1. β-Si3N4 (0001) with surface densities of 6.0 nm⁻² for NH2 and 6.0 nm⁻² for NH, surface Si atom (bonded to 3 N, and to O of the adsorbate; 1.4 Å below the adsorbate-free surface's top heavy atom) beside reacted HCHO (turned into CH4NO (with NH2 from the slab, on Si)), θ = 0.67 nm⁻²: r2SCAN+rVV10 (remark: other products may be lower) shortest bond length Si-N 1.71 Å, longest bond length Si-N 1.72 Å, bond length Si-O (to the adsorbate) 1.65 Å